[r²SCAN+rVV10] MgSnF₄ [C2, No. 5]: avg. Bader vol. (Mg) = 4.5 Å³, avg. Bader vol. (Sn) = 21.2 Å³, avg. Bader vol. (F) = 14.1 Å³
[r²SCAN+SOC] K2NiF4-type Ca₂SiO₄ [I4/mmm, No. 139]: hole-band spin splitting = 0.00 meV, valence-band spin-splitting coefficient α = 0.00 eV Å, spin-orbit-induced spin splitting in the conduction band = 0.00 meV, spin-splitting parameter α of the conduction band = 0.00 eV Å
[HSE06 hybrid DFT] BaAl₂Si₂O₈ [P2₁/c, No. 14]: calculated band gap = 6.70 eV
[r²SCAN+U] FeTiO4 [I-4m2]: formation energy per atom = -2.23 eV per atom
[r²SCAN+U shifted to the HSE06 gap] Ba₂GdUO₆ [Fm3̄m, No. 225]: long-wavelength limit of the optical refractive index n∞ = 2.00, optical dielectric constant = 3.99, refractive index at a wavelength of 589 nm = 2.04, Abbe number Vd = 35, direct absorption edge (α = 1 μm⁻¹) = 5.32 eV, calculated absorption threshold measured from the band-gap energy = 1.41 eV
[r2SCAN meta-GGA] Ti₃Ir₂Zn₂ [Cmmm, No. 65]: minimum Zn–Zn interatomic distance = 2.35 Å, nearest-neighbour Ir–Zn distance = 2.61 Å, minimum Ti–Ti interatomic distance = 2.70 Å
[r2SCAN meta-GGA] Zr₆TaRh₅ [Immm, No. 71]: ε2 at 3 eV excluding the intraband (Drude) term = 13, ε2 at 5 eV excluding the intraband (Drude) term = 12
[r2SCAN meta-GGA] Sr₄Ca₅ [I4/mmm, No. 139]: net spin moment = 0.15 Bohr magnetons per atom
[r2SCAN meta-GGA] LaIr2Ge4 [Pnma]: volume = 18.0 Å³/atom
[r2SCAN meta-GGA] TiCrC [P-62m]: free-carrier plasma frequency = 2.07 eV, square root of the mean-square Fermi velocity = 2.82 ×10⁵ m/s, product of resistivity and mean free path = 34.6 ×10⁻¹⁶ Ω m², minimum unscreened plasma frequency = 2.04 eV, largest principal plasma frequency = 2.14 eV, ρλ along the most favorable axis = 33.2 ×10⁻¹⁶ Ω m²
[r2SCAN meta-GGA] CsCd₂ [Imma, No. 74]: formation energy per atom = -0.03 eV per atom
[r2SCAN meta-GGA] PdAl2 [I4/mmm]: real part ε1 of the complex permittivity for 633 nm light = -1.3, ε2 at 633 nm = 17
[r2SCAN meta-GGA] Sr₃Mg₇In₄ [C2/m, No. 12]: electron occupation of the 5s subshell per indium atom = 1.7, mean energy of the filled indium 5s states measured from the Fermi level = -5.50 eV, electron occupation of the 5p subshell per indium atom = 3.7, mean energy of the filled indium 5p states measured from the Fermi level = -1.61 eV
[r2SCAN meta-GGA] SrPdGa [Pnma, No. 62]: real part ε1 of the complex permittivity for 633 nm light = -4.5, ε2 at 633 nm = 15
[r²SCAN+U] Cu₅Cr₂O₁₀ [P1̄, No. 2]: largest sphere-integrated spin magnetisation = 0.67 Bohr magnetons
[r2SCAN meta-GGA] BaNbF₆ [P1̄, No. 2]: density of states effective mass for electrons = 12 mₑ, 300 K effective density of conduction-band states NC = 1e+21 cm⁻³, ΔE to next CB (same spin) = 0.01 eV, valence-band hole effective mass = 50 mₑ, mh* (DOS) = 27 mₑ, NV (300 K) = 3.5e+21 cm⁻³
[r2SCAN meta-GGA] BaAsO₃ [P1, No. 1]: avg. Bader vol. (Ba) = 25.9 Å³, avg. Bader vol. (As) = 14.8 Å³, avg. Bader vol. (O) = 17.2 Å³
[HSE06 hybrid DFT] ThSe3 [P21/m]: calculated band gap = 2.11 eV
[r2SCAN meta-GGA] VPd₅Pt₄ [C2/m, No. 12]: elastic modulus c11 = 346 GPa, elastic modulus c12 = 139 GPa, elastic modulus c13 = 176 GPa, elastic modulus c22 = 338 GPa, elastic modulus c23 = 177 GPa, elastic modulus c33 = 293 GPa
[r2SCAN meta-GGA] ScCu₅In₇ [Imm2, No. 44]: ε2 at 0.5 eV excluding the intraband (Drude) term = 68, ε2 at 0.75 eV excluding the intraband (Drude) term = 42, ε2 at 1 eV excluding the intraband (Drude) term = 37, ε2 at 1.25 eV excluding the intraband (Drude) term = 45, ε2 at 1.5 eV excluding the intraband (Drude) term = 48, ε2 at 2 eV excluding the intraband (Drude) term = 41
[r2SCAN meta-GGA] MgZrIrCu [F4̄3m, No. 216]: reflectance at 450 nm = 48 %, reflectance at 550 nm = 39 %, reflectance at 633 nm = 44 %, reflectance at 650 nm = 45 %
[r2SCAN meta-GGA] TlMo3Se3 [P63/m]: volume = 23.2 Å³/atom
[r²SCAN+U] CeBrCl₂ [P2₁/m, No. 11]: electron effective mass along b = 29 mₑ
[r2SCAN meta-GGA] MnHfN₂ [I4₁/amd, No. 141]: ρ × λ (worst axis) = 44.3 ×10⁻¹⁶ Ω m², current spin polarisation P = -22 %